DFT results

amorphous In-Ga-Zn oxide (In:Ga:Zn = 1:3:2), Ga atom (bonded to 4 O; to 5 O without the defect; 3.21 Å from the defect) at an O vacancy (charge +2; the missing O was bonded to 2 In, 1 Ga and 1 Zn; nearest metals Zn at 2.2 Å, In at 2.3 Å, In at 2.3 Å, Ga at 2.9 Å and Ga at 3.2 Å); r2SCAN meta-GGA (remark: such values missed their lab check; a learned potential made the glass); quadrupole coupling C_Q of ⁷¹Ga: 12.2 MHz; field-gradient asymmetry η: 0.39
amorphous Ga-Zn-O with Ga:Zn = 2:1, Ga atom (bonded to 4 O; 3.12 Å from the defect) at interstitial H (charge -1; as a hydroxyl; nearest metals Ga at 2.4 Å, Ga at 2.6 Å, Ga at 2.9 Å, Zn at 3.0 Å and Ga at 3.1 Å); HSE06 on r²SCAN geometries (remark: such values missed their lab check; a learned potential made the glass; metals trap two of the electrons; the sign means little, as η is near 1); quadrupole coupling C_Q of ⁷¹Ga: 16.5 MHz
amorphous Ga-Zn-O with Ga:Zn = 1:1, Ga atom (bonded to 5 O; 3.75 Å from the defect) at an O vacancy with one H 2.5 Å away (charge -1; as H on metal; the missing O was bonded to 1 Ga and 2 Zn; the metals nearest to the vacant site are Ga at 1.6 Å, Zn at 1.7 Å, Zn at 2.2 Å, Ga at 2.9 Å and Ga at 3.3 Å); r2SCAN meta-GGA (remark: such values missed their lab check; a learned potential made the glass; metals trap two of the electrons); quadrupole coupling C_Q of ⁷¹Ga: -19.8 MHz; field-gradient asymmetry η: 0.77
amorphous In-Ga-Zn oxide (In:Ga:Zn = 2:3:1), Ga atom (with a share of the trapped electrons; neighbours O at 1.90, 1.93 and 1.95 Å; nearest metal In at 2.60 Å; 1.97 Å from the defect) at an O vacancy holding one H (charge -1; as H on metal; the missing O was bonded to 1 In, 2 Ga and 1 Zn; nearest metals In at 1.6 Å, Ga at 2.0 Å, Ga at 2.1 Å, Zn at 2.7 Å and Ga at 3.5 Å); r2SCAN meta-GGA (remark: such values missed their lab check; a learned potential made the glass; it may ionize in a larger cell; metals trap two of the electrons, and in HSE06 such forms are almost never as stable as charge +1); quadrupole coupling C_Q of ⁷¹Ga: -22.2 MHz; field-gradient asymmetry η: 0.69
amorphous In-Ga-Zn-O (In:Ga:Zn = 1:4:1), Ga atom (bonded to 4 O; to 5 O without the defect; 2.23 Å from the defect) at an O vacancy (charge +2; the missing O was bonded to 1 In and 3 Ga; nearest metals Ga at 2.1 Å, Ga at 2.2 Å, Ga at 2.3 Å, In at 2.5 Å and Ga at 3.1 Å); r2SCAN meta-GGA (remark: such values missed their lab check; a learned potential made the glass; includes a lasting rearrangement of the glass); quadrupole coupling C_Q of ⁷¹Ga: 11.6 MHz; field-gradient asymmetry η: 0.89
amorphous Ga-Zn oxide (Ga:Zn = 5:1), Ga atom (bonded to 4 O at 1.82 to 1.92 Å), defect-free, quenched sample 7; r2SCAN meta-GGA (remark: such values missed their lab check; a learned potential made the glass); quadrupole coupling C_Q of ⁷¹Ga: 18.1 MHz; field-gradient asymmetry η: 0.40
amorphous Ga2O3, Ga atom (bonded to 4 O; 3.38 Å from the defect) at an O vacancy (charge 0; the missing O was bonded to 3 Ga; nearest metals Ga at 1.5 Å, Ga at 1.6 Å, Ga at 2.1 Å, Ga at 3.2 Å and Ga at 3.4 Å); LAK on r²SCAN geometries (remark: such values missed their lab check; a learned potential made the glass); quadrupole coupling C_Q of ⁷¹Ga: 19.8 MHz
amorphous In-Ga-Zn-O (In:Ga:Zn = 4:1:1), Ga atom (bonded to 4 O; 3.92 Å from the defect) at interstitial H (charge -1; as H on metal; nearest metals Zn at 1.8 Å, In at 1.8 Å, Zn at 3.2 Å, Ga at 3.4 Å and Ga at 3.7 Å); r2SCAN meta-GGA (remark: such values missed their lab check; a learned potential made the glass; usually not the lowest form at this charge; includes a lasting rearrangement of the glass); quadrupole coupling C_Q of ⁷¹Ga: 22.3 MHz; field-gradient asymmetry η: 0.44
amorphous In-Ga oxide (In:Ga = 1:2), Ga atom (bonded to 4 O at 1.85 to 1.89 Å), defect-free, quenched sample 5; HSE06 on r²SCAN geometries (remark: such values missed their lab check; a learned potential made the glass); quadrupole coupling C_Q of ⁷¹Ga: 12.8 MHz
a-InGaZnO4 obtained at a quenching rate of 270 K ps⁻¹, Ga atom (bonded to 4 O; 3.47 Å from the defect) at an O vacancy with one H 3.5 Å away (charge -1; as H on metal; the missing O was bonded to 1 In and 3 Zn; the metals nearest to the vacant site are In at 1.6 Å, In at 1.8 Å, Zn at 2.0 Å, Zn at 3.6 Å and In at 3.9 Å); r2SCAN meta-GGA (remark: such values missed their lab check; a learned potential made the glass; metals trap two of the electrons, and in HSE06 such forms are almost never as stable as charge +1; includes a lasting rearrangement of the glass); quadrupole coupling C_Q of ⁷¹Ga: -10.8 MHz; field-gradient asymmetry η: 0.74
amorphous In-Ga-Zn-O (In:Ga:Zn = 1:3:6), Ga atom (bonded to 5 O; 3.46 Å from the defect) at an O vacancy holding one H (charge +1; as H on metal; the missing O was bonded to 1 In, 1 Ga and 2 Zn; nearest metals Zn at 1.9 Å, Zn at 2.0 Å, Ga at 2.4 Å, In at 2.4 Å and Zn at 2.9 Å); LAK on r²SCAN geometries (remark: such values missed their lab check; a learned potential made the glass); quadrupole coupling C_Q of ⁷¹Ga: -26.4 MHz
amorphous In-Ga-O with In:Ga = 1:5, Ga atom (bonded to 5 O; to 4 O without the defect; 3.62 Å from the defect) at an O vacancy holding one H (charge +1; as H on metal; the missing O was bonded to 3 Ga; nearest metals Ga at 1.5 Å, Ga at 1.9 Å, Ga at 3.4 Å, Ga at 3.6 Å and Ga at 3.6 Å); HSE06 on r²SCAN geometries (remark: such values missed their lab check; a learned potential made the glass; includes a lasting rearrangement of the glass); quadrupole coupling C_Q of ⁷¹Ga: 11.0 MHz
amorphous In-Ga-Zn oxide (In:Ga:Zn = 3:2:1), Ga atom (bonded to 4 O at 1.85 to 1.91 Å), defect-free, quenched sample 6; HSE06 on r²SCAN geometries (remark: such values missed their lab check; a learned potential made the glass); quadrupole coupling C_Q of ⁷¹Ga: 19.2 MHz
amorphous In-Ga-O with In:Ga = 3:1, Ga atom (bonded to 6 O; 2.41 Å from the defect) at interstitial H (charge -1; as a hydroxyl; nearest metals Ga at 2.4 Å, In at 2.6 Å, In at 2.7 Å, In at 2.8 Å and In at 2.9 Å); HSE06 on r²SCAN geometries (remark: such values missed their lab check; a learned potential made the glass; metals trap two of the electrons, and in HSE06 such forms are almost never as stable as charge +1; includes a lasting rearrangement of the glass); quadrupole coupling C_Q of ⁷¹Ga: 20.3 MHz
amorphous In-Ga-O with In:Ga = 1:1, Ga atom (bonded to 5 O; 2.42 Å from the defect) at interstitial H (charge -1; as a hydroxyl; nearest metals In at 2.4 Å, Ga at 2.4 Å, Ga at 2.5 Å, Ga at 2.8 Å and Ga at 3.1 Å); r2SCAN meta-GGA (remark: such values missed their lab check; a learned potential made the glass; it may ionize in a larger cell; metals trap two of the electrons, and in HSE06 such forms are almost never as stable as charge +1); quadrupole coupling C_Q of ⁷¹Ga: 13.8 MHz; field-gradient asymmetry η: 0.34
amorphous In-Ga-Zn oxide (In:Ga:Zn = 2:1:1), Ga atom (bonded to 5 O; 3.94 Å from the defect) at an O vacancy (charge 0; the missing O was bonded to 2 In, 1 Ga and 1 Zn; nearest metals Ga at 2.2 Å, Zn at 2.2 Å, In at 2.3 Å, In at 2.6 Å and In at 3.0 Å); LAK on r²SCAN geometries (remark: such values missed their lab check; a learned potential made the glass; includes a lasting rearrangement of the glass); quadrupole coupling C_Q of ⁷¹Ga: 9.7 MHz